{"compound": "WPt2Cu", "space_group": "P4/mmm", "method": "TM", "enthalpy of formation [eV per atom]": -0.24}